Simulation summary

[r2SCAN meta-GGA] InGaZnO₄ (amorphous), In atom (neighbours O at 2.05, 2.15, 2.16, 2.21 and 2.39 Å; nearest metal Zn at 2.93 Å; 2.14 Å from the defect) at an O vacancy (charge +1; the missing O was bonded to 3 In and 1 Ga; nearest metals In at 2.0 Å, In at 2.1 Å, In at 2.4 Å, Ga at 2.4 Å and Ga at 2.9 Å) (remark: not checked against measurements; a learned potential made the glass; this method's Ga and In couplings were 30 to 70% too small in two measured radicals; the isotropic part lacks core polarization; this form is never the stable one in HSE06): isotropic ¹¹⁵In hyperfine coupling = 369 MHz, principal ¹¹⁵In hyperfine value (smallest in size) = 343 MHz, principal ¹¹⁵In hyperfine value (middle in size) = 346 MHz, principal ¹¹⁵In hyperfine value (largest in size) = 417 MHz
[HSE06 on r²SCAN geometries] amorphous Ga-Zn-O with Ga:Zn = 1:2, O vacancy (charge +1; the missing O was bonded to 1 Ga and 3 Zn; nearest metals Ga at 1.6 Å, Zn at 2.3 Å, Zn at 2.4 Å, Zn at 2.5 Å and Ga at 3.5 Å) (remark: not checked against measurements; a learned potential made the glass; this form is never the stable one in HSE06): standard deviation of the whole ESR pattern from In, Ga and H hyperfine splittings = 75.3 mT, standard deviation of the whole ESR pattern from In, Ga and H hyperfine splittings (without the nucleus that adds most) = 1.2 mT, participation ratio of the spin (as a share of a cell of about 160 atoms) = 0.036
[RPBE//r²SCAN+rVV10] Cu(111) with 1.1 F/nm² on the terrace, etch step *Cu + *F → CuF(g) (the Cu is an adatom, and takes F from the terrace), 0.88 nm² cell (remark: not checked against measurements): activation barrier = 0.10 eV, reverse barrier (from the adsorbed products) = 0.26 eV, overall barrier (largest rise from any state to a later one, desorption included) = 1.71 eV
[r²SCAN on r²SCAN+rVV10 geometries] CH₃-terminated amorphous SiO₂ (4.1 Si-CH₃ nm⁻²), intact adsorbed GaEt3, coverage 0.69 per nm² (remark: one small patch, and a learned potential made the glass): shift of the vacuum level by the adsorbate (relative to the adsorbate-free surface) = 0.35 eV
[r²SCAN+rVV10] bare W(110) surface, etch step Cl2(g) → 2 Cl (each on 3 W) (Cl2 breaking its Cl-Cl bond), 1.13 nm² cell (remark: not checked against measurements): reaction energy (from the separated reactants to the product) = -6.22 eV
[transition-state theory on r²SCAN+rVV10 (no better than guessing on published processes)] native molybdenum oxide, modeled as amorphous MoO₃ with 4.1 OH groups per nm², compared with amorphous SiO₂ with 4.1 OH groups per nm², initial uptake of bis(2,4-dimethylpentadienyl)ruthenium with no inhibitor, precursor at 10 Pa (remark: this method missed its lab check on sticking probabilities; first steps on ideal surfaces, not a film's selectivity; one patch of a glass that a learned potential made; the limits are for a further step that takes 1 s or no time; the slab has a lower form; this approach missed its lab check on selectivity; uptake on SiO2 is rough; uptake on oxidised Mo is rough): lower limit of log10 of the uptake rate on oxidised Mo over that on SiO2 (150 °C) = -0.1, upper limit of log10 of the uptake rate on oxidised Mo over that on SiO2 (150 °C) = 9.6
[r2SCAN meta-GGA] N on O's site in a stack of amorphous Ta₂O₅ between TiN(001) electrodes with 5.2 more O per nm², 2.0 Å from the electrode's outer plane at interface 1, at a site bonded to 1 Ta + 1 Ti, 8.6×10¹³ per cm² (remark: one site in one model; not checked against measurements): formation energy at the electrode's Fermi level (against N2 molecules and O2 molecules) = 3.68 eV
[r²SCAN on r²SCAN+rVV10 geometries] substrate-free Hf₀.₅Zr₀.₅O₂ film with a thickness of 5 cation layers, cut parallel to the (111) plane of the polar Pca21 crystal, polar axis c, Hf and Zr in alternate planes, with 4 × (O replaced by NH) on each face per 45 Å² cell (remark: not checked against measurements; includes the effect of the field from its faces' net charge): excess energy per surface area (mean of both faces, relative to the crystal and free NH3 and H2O at 0 K) = 3.082 J/m², energy relative to the bulk monoclinic (P21/c) phase and free NH3 and H2O at 0 K = 927.8 meV per cation, energy change from the bare film (per O replaced by NH, taking up NH3 and giving off H2O, negative if favorable) = 1.182 eV
[HSE06 ΔSCF on r²SCAN+rVV10 geometries] Si(110), with one H on each top Si atom, surface Si atom (bonded to 3 Si, and to Mo of the adsorbate; level with the adsorbate-free surface's top heavy atom) beside the adsorbed product of the step Si-H* + MoO2Cl2 → Si-MoO2Cl* + HCl, coverage 0.80 per nm² (remark: its lab check passed, but had no case like this; the product may have lower forms): core-level Si 2p3/2 binding energy (from the vacuum level of the adsorbate-free surface, calibrated to one measured line) = 104.08 eV, core-level Si 2p3/2 binding-energy shift (relative to the substrate's own line) = 0.13 eV
[r2SCAN meta-GGA] GaN in P63mc, wurtzite structure, in shear on (10-10) along [-12-10], other stresses relaxed (remark: this method missed its lab check): ideal shear strength (first peak of the true stress) = 20.7 GPa, ratio of the ideal strength to the shear modulus = 0.183
[r²SCAN+rVV10] bare (100) face of TiN, full inhibitor layer of diethyl sulfide (bound by Et2S → C2H5S* + C2H5*), 1.78 nm² cell, 2.2 molecules per nm²: work function = 3.95 eV
[optB88-vdW//r²SCAN+rVV10] bare Ru(0001), inhibitor layer of FC6H4NH2 (bound by FC6H4NH2 → C6H5NF* + ½ H2), 1.57 nm² cell (remark: r2SCAN+rVV10 missed its lab check on layers' densities and losses): reaction energy per added molecule (from 0 to 0.6 per nm²) = -2.05 eV, reaction energy per added molecule (from 0.6 to 1.3 per nm²) = -2.00 eV, reaction energy per added molecule (from 1.3 to 1.9 per nm²) = -1.92 eV, reaction energy per added molecule (from 1.9 to 2.5 per nm²) = -0.86 eV, reaction energy per added molecule (from 2.5 to 3.2 per nm²) = -0.49 eV